4H-carborundum, silicon–carbon divacancy (V_Si–V_C), hexagonal Si site plus cubic (k) C site, M(q = +1) = 1 μ_B, M(q = 0) = 2 μ_B by HISS (remark: the spin is unsure; may be a broken-symmetry spin state; such values missed their lab check) → relaxation energy (charge +1, from the geometry of charge 0) 0.29 eV, Huang Rhys factor (charge +1, from the geometry of charge 0) 4.4, effective phonon energy (charge +1, along the +1/0 configuration coordinate) 55 meV, relaxation energy (charge 0, from the geometry of charge +1) 0.29 eV, Huang Rhys factor (charge 0, from the geometry of charge +1) 4.4, effective phonon energy (charge 0, along the +1/0 configuration coordinate) 55 meV
carbon interstitial at the Σ75 asymmetric grain boundary (3 -4 0)/(2 -11 10) in face-centered cubic iridium, misorientation angle 52.2°, rank 3 among 160 sites, lowest MLIP energy first, solute density 0.9 nm⁻² by PBEsol + Landauer transport (remark: the same calculation in r2SCAN missed its lab check on pure metals' clean boundaries) → specific resistance added to the clean boundary's 0.002 fΩ m², specific resistance 0.574 fΩ m², mean electron reflection probability (incident from the (3 -4 0) grain) 54.3 %, mean electron reflection probability (incident from the (2 -11 10) grain) 53.7 %, Landauer conductance per area 0.9402 ×10¹⁵ S/m²
wurtzite AlN co-doped with Ca (4.17% of cation sites) and Ti (4.17% of cation sites), fully relaxed, single Al44Ca2Ti2N48 SQS, single domain by LDA (remark: the same calculation in r2SCAN+rVV10 missed its lab check) → piezoelectric constant d33 7.9 pm/V, piezoelectric constant d31 -3.2 pm/V, piezoelectric constant d15 -3.3 pm/V, piezoelectric constant d33,f of a clamped film (along c) 5.53 pm/V
[Hf(C2H3O2)(OH)3(H2O)2]⁰(aq), distorted octahedral, singlet, ligand bound by 1 carboxyl O; ligand, in any protonation state: acetate by B3LYP-D4/C-PCM with no outer waters → O-H bond length of the most positive H 0.971 Å, zero-point energy 353.9 kJ/mol, coordination number of Hf 6
uncovered (0001) face of ruthenium, Mo atom (in Cl4Mo; bonded to 4 Cl, and to Ru of the surface) of the adsorbed product of the step MoCl5 → MoCl4* + Cl*, at a coverage of 0.99/nm² by r2SCAN ΔSCF on r2SCAN+rVV10 geometries (remark: its lab check passed, but had no case like this; its calibration, in a metal, may not carry over; the product may have lower forms; about the mean of a spin-split line; less sure for a transition metal in a compound) → core-level Mo 3d5/2 binding energy (from the Fermi level, calibrated to one measured line) 228.25 eV
polar orthorhombic HfO2 (space group 29) with cation-site Ba at 3.12% and compensating O vacancies on 1.56% of the O sublattice, biaxially strained (-3%) (001) film, single Hf31BaO63 SQS, coherent polarization reversal by exchange of the polar and nonpolar spacer layers by r2SCAN+rVV10 (remark: this method missed its lab check; real films switch at far lower fields) → intrinsic coercive field from the path's steepest slope (forward) 19.2 MV/cm, intrinsic coercive field from the path's steepest slope (backward) 16.0 MV/cm
O_i in the interfacial region of Si4O5N2 on Si(001), 0.5 Å into the Si from interface 2, bonded to 2 Si at charge 0, Fermi level at the VBM of Si, against O2 molecules by HSE06 (remark: one site in one model; not checked against measurements) → formation energy (charge 0) -4.26 eV
a-Si3N4 with 4.3 NH2/nm² and 4.3 NH/nm², reaction C4H7O2* + H* → nPrCOOH at a full inhibitor layer of butanoic acid (bound by nPrCOOH + NH2* → C4H7O2* + NH3; 4.3 per nm²), 1.16 nm² surface unit cell by ωB97M-V//r2SCAN+rVV10 (remark: r2SCAN+rVV10 missed its lab check on layers' densities and losses; a higher saddle may lie on the way; its edge-sharing tetrahedra may be unusually reactive; one patch of a glass that a learned potential made; the slab has a lower form) → activation barrier 2.82 eV
amorphous In-Ga-O with In:Ga = 2:1, O atom (neighbours Ga at 1.91 Å (which has 5 O), In at 2.23 Å (6 O), In at 2.47 Å (6 O), In at 2.50 Å (6 O), In at 2.52 Å (5 O); 2.79 Å from the defect) at interstitial H (charge -1; as H on metal; nearest metals In at 1.8 Å, In at 2.2 Å, Ga at 2.3 Å, In at 2.6 Å and Ga at 3.5 Å) by HSE06 on r2SCAN geometries (remark: such values missed their lab check; a learned potential made the glass; usually not the lowest form at this charge) → quadrupole coupling C_Q of ¹⁷O -3.29 MHz, field-gradient asymmetry η 0.87
Si–N bond cleavage in the silicon oxynitride cluster model Si(OSiH3)2(NH2)-NHSiH3 by HF2⁻ in aqueous solution, 3 additional explicit water molecules, 1 M etchant, associative mechanism by LC-ωPBE-D3(BJ)/SMD//B3LYP-D4 (remark: this method missed its lab check) → Gibbs energy of the reactant complex relative to the separated reactants (25 °C) 32.5 kJ/mol, Gibbs energy of the first transition state relative to the separated reactants (Si-F forms, 25 °C) 42.8 kJ/mol, Gibbs energy of the first intermediate relative to the separated reactants (adduct, 25 °C) -18.5 kJ/mol, Gibbs energy of the second transition state relative to the separated reactants (Si-F forms, 25 °C) 16.7 kJ/mol, Gibbs energy of the second intermediate relative to the separated reactants (adduct, 25 °C) -19.7 kJ/mol, Gibbs energy of the third transition state relative to the separated reactants (H transfer, 25 °C) 9.3 kJ/mol
aqueous oxidation of the Si-H bond of Si-H at a corner of a ten-atom cage cut from silicon and capped with H, as on a (111) face (a cluster model of silicon) by peracetic acid, extra explicit H2O: 3, etchant: 1 mol/L, mechanism: one-step oxidation by PBE0-D3(BJ)/SMD//B3LYP-D4 (remark: this method missed its lab check; the change with temperature is unreliable; B3LYP-D4 and ωB97M-V disagree, so the saddle may be misplaced) → log10 of the Eyring rate per bond in s⁻¹ (80 °C, 1 mol/L of etchant) -4.1
H-covered Si(001)-2×1 with rebonded SB steps, reaction PH3(g) + H* → PH2* + H2(g) (exchange with a surface group; the two bonds swap partners) at a surface Si atom that is rebonded to a step, surface cell area 4.73 nm² by transition-state theory on HSE06-D3(BJ)//r2SCAN+rVV10 (remark: not checked against measurements) → log10 of the rate constant of crossing the barrier in s⁻¹ (from the adsorbed state, 800 °C) 2.2
amorphous Ga2O3, O atom (neighbours Ga at 1.81 Å (which has 3 O), Ga at 1.89 Å (4 O), Ga at 1.97 Å (6 O); 2.83 Å from the defect) at an O vacancy (charge 0; the missing O was bonded to 3 Ga; nearest metals Ga at 1.3 Å, Ga at 1.8 Å, Ga at 1.9 Å, Ga at 3.2 Å and Ga at 3.4 Å), spectral broadening 1 eV, measured ZnO peak used as the energy calibration standard by r2SCAN with half a core hole (remark: not checked against measurements; a learned potential made the glass; includes a lasting rearrangement of the glass) → peak cross-section of the O K-edge absorption (1st of 4 peaks) 0.92 Mb, peak cross-section of the O K-edge absorption (2nd of 4 peaks) 1.13 Mb, peak cross-section of the O K-edge absorption (3rd of 4 peaks) 0.80 Mb, peak cross-section of the O K-edge absorption (4th of 4 peaks) 0.46 Mb
NO adsorbed on a bare TiN(100) slab, not dissociated, surface concentration 0.86E14 cm-2 by rev-vdW-DF2 → shortest bond from adsorbate N to surface Ti 1.86 Å
zinc blende Al0.67Sc0.33N doped with 2.08% Y on the cation sites, unstressed, disorder represented by a single Al31Sc16YN48 quasirandom cell by r2SCAN+rVV10 (remark: not checked against measurements) → lattice constant a 4.549 Å
P21/c-phase HfO2 doped with scandium (6.25% of cations), with oxygen vacancies on 1.56% of oxygen sites for charge compensation and on another 1.56% without compensation, unstressed, disorder represented by a single Hf30Sc2O62 quasirandom cell by r2SCAN+rVV10 → mean Bader charge of Sc 2.11 e, mean Bader charge of Hf 2.68 e, mean Bader charge of O -1.36 e
HCHO(ads) on the mixed Sc–Si termination of ScSi(010) (unit cell edges c < a < b) by RPBE//rev-vdW-DF2 (remark: the same calculation in rev-vdW-DF2 missed its lab check) → adsorption energy (negative if bound) -1.61 eV, formation energy (against CH4(g), H2O(g) and H2(g)) 0.76 eV
single gas-phase pair of neutral Mn and Pt atoms, lowest potential curve found, separated-atom asymptote set to zero by scalar-relativistic r2SCAN (remark: not checked against measurements) → interaction energy (0.7 Å apart) 725.5 eV, interaction energy (0.8 Å apart) 411.5 eV, interaction energy (0.9 Å apart) 241.6 eV
the gas-phase reaction GeCl2(OiPr)2 → GeCl(OiPr)2 + Cl by PBE0-D3(BJ) → bond dissociation enthalpy at 298 K 385.0 kJ/mol, reaction entropy at 298 K and 1 bar 148 J/(mol K)
amorphous oxide with a metal composition of In:Ga:Zn = 2:1:2, H atom (of a hydroxyl; nearest O at 0.985 and 1.74 Å; its O has In at 2.08 Å (which has 4 O), In at 2.15 Å (6 O)) at interstitial H (charge +1; as a hydroxyl; nearest metals Ga at 2.4 Å, In at 2.4 Å, In at 2.7 Å, Zn at 2.8 Å and Zn at 3.0 Å) by HSE06 on r2SCAN geometries (remark: such values missed their lab check, which had only other elements; a learned potential made the glass) → quadrupole coupling C_Q of ²H 0.233 MHz, field-gradient asymmetry η 0.07
amorphous oxide with a metal composition of In:Ga:Zn = 1:1:2, Zn atom (bonded to 5 O at 1.94 to 2.44 Å), non-defective cell, melt-quench realization 5 by r2SCAN (remark: such values missed their lab check; a learned potential made the glass) → quadrupole coupling C_Q of ⁶⁷Zn 22.2 MHz, field-gradient asymmetry η 0.44
interstitial H in amorphous In-Ga oxide (In:Ga = 1:2), charge -1, as a hydroxyl whose O is bonded to Ga at 1.94 Å, Ga at 2.04 Å, In at 2.46 Å, with the next O 2.06 Å from H by r2SCAN (remark: a learned potential made the glass; this method's wavenumbers just missed their lab check) → harmonic O-H stretch wavenumber 3463 cm-1, O-H bond length 0.982 Å, Bader charge of H 0.64 e
SiBr4 + SiCl2 → SiBr3SiBrCl2 (insertion, gas phase) by CCSD(T)//ωB97X-D3(BJ) → reaction enthalpy at 298 K -152.6 kJ/mol
amorphous InGaZnO4 slab with 15.5 H adatoms per nm² on its originally bare surface, removal of one surface atom as H2O(g), surface unit cell of 1.16 nm² by rev-vdW-DF2//r2SCAN+rVV10 (remark: not checked against measurements; a rebuilt layer, which a real surface needn't reach; an upper bound; electrons probably enter the slab's conduction band, so it's sensitive to the cell and method; one patch of a glass that a learned potential made) → removal energy (at the easiest site found, with any ligands taken from the surface) 1.26 eV
SiClOC(CH3)(CHC(CH3)(O))* → acac* + SiCl* on the Si-terminated (011) surface of MnP-type RhSi (b < a < c), acac: acetylacetonate by optB88-vdW//rev-vdW-DF2 (remark: not checked against measurements) → reaction energy (each species adsorbed separately) 1.04 eV
a free-standing (101) film of 8 cation layers cut from polar orthorhombic (Pca21) ZrO2, polar axis c, with 2 H2O taken up on each face per 37 Å² cell by one-shot HSE06 on r2SCAN+rVV10 orbitals and geometries (remark: this method missed its lab check; it may have no barrier to the lower form; sensitive to the arrangement of H; only metastable; the k-mesh can miss a band edge) → ionisation energy (from the bulk band edge, polarization's positive face) 5.72 eV, ionisation energy (from the bulk band edge, polarization's negative face) 7.67 eV
single gas-phase pair of neutral Ti and Pb atoms, lowest potential curve found, separated-atom asymptote set to zero by scalar-relativistic CCSD(T) (remark: not checked against measurements; lacks spin-orbit coupling, which matters here; less sure, as one determinant describes the pair poorly) → interaction energy (1.6 Å apart) 17.64 eV, interaction energy (2.4 Å apart) -0.758 eV
C16 copper dialuminide, monocrystalline with (110) top facet, current flow in the plane of that facet and normal to [001], zero surface specularity by r2SCAN + a Boltzmann size-effect model (remark: not checked against measurements; its bulk resistivity comes from a calculation that missed its lab check) → thin-film resistivity at 295 K (5 nm thick) 12.6 μΩ cm, thin-film resistivity at 295 K (10 nm thick) 9.41 μΩ cm, thin-film resistivity at 295 K (20 nm thick) 7.52 μΩ cm
gas-phase reaction AlF2I → AlF2 + I by r2SCAN+rVV10//PBE0-D3(BJ) (remark: not checked against measurements) → reaction enthalpy at 298 K 326.5 kJ/mol
amorphous Ga-Zn-O with Ga:Zn = 1:2, O atom (of a hydroxyl; neighbours Zn at 1.98 Å (which has 3 O), Zn at 2.05 Å (5 O), Ga at 2.26 Å (4 O); H at 1.033 Å; 1.03 Å from the defect) at interstitial H (charge -1; as a hydroxyl; nearest metals Zn at 2.3 Å, Zn at 2.4 Å, Ga at 2.6 Å, Ga at 2.6 Å and Ga at 2.9 Å) by r2SCAN (remark: not checked against measurements; a learned potential made the glass; metals trap two of the electrons, and in HSE06 such forms are almost never as stable as charge +1; without the cell's charged background, about 0.2 eV higher per unit of positive charge; with the core hole its sign may differ) → initial-state O 1s binding-energy shift (relative to its element's mean in the defect-free film) -0.20 eV, initial-state O 1s binding-energy shift (relative to the same atom without the defect) -0.09 eV
gas-phase reaction e + ZrCl3I → ZrCl3 + I⁺ + 2e by CCSD(T)//ωB97X-D3(BJ) (remark: not checked against measurements; includes a large, rough spin-orbit shift) → thermochemical threshold energy at 0 K 13.62 eV
a-Si2N2O, reaction Si-O + H2 → Si-H + H-O of one molecule with one Si-O bond, one representative site, d(Si–O) = 1.6 Å, ∠Si–O–Si = 145°, attacked Si bound to 3 O + 1 N, leaving O to 2 Si by transition-state theory on r2SCAN+rVV10 (remark: not checked against measurements; a learned potential made the glass; other bonds change too; the attacked bond doesn't fully break; no tunnelling or back reaction) → log10 of the prefactor in s⁻¹ (including the zero-point term, 900 °C) 11.1